{"compound": "InN", "system": "Ta(In) defect", "method": "DD-RSH-CAM", "nearest-neighbour Ta–N distance, charge state +2 [angstrom]": 1.95, "off-center displacement of Ta (charge state +2) [angstrom]": 0.01}
{"compound": "wurtzite AlN", "space_group": "P63mc", "system": "interstitial Ta", "method": "HSE", "nearest-neighbour Ta–N distance, charge state +5 [angstrom]": 1.96, "nearest-neighbour Ta–N distance, charge state +3 [angstrom]": 2.07, "nearest-neighbour Ta–N distance, charge state +2 [angstrom]": 2.18, "nearest-neighbour Ta–N distance, charge state +1 [angstrom]": 2.19, "nearest-neighbour Ta–N distance, charge state 0 [angstrom]": 2.26, "nearest-neighbour Ta–N distance, charge state -1 [angstrom]": 2.00}